Calculated properties

Formula; Space group; Case; Method; Vacuum work function [eV]
orthorhombic NiGe; Pnma; (100) surface, 7.9 Å film; DFT-PBEsol; 4.69